Formula & Space group & System & Functional & Shortest Er–O separation, defect charge +2 [angstrom] & Er displacement from the ideal lattice site, charge state +2 [angstrom] & Shortest Er–O separation, defect charge +1 [angstrom] & Er displacement from the ideal lattice site, charge state +1 [angstrom] \\
\hline
ferroelectric LiNbO3 & R3c & Er on Li's site & HSE06 & 2.16 & 0.28 & 2.14 & 0.24 \\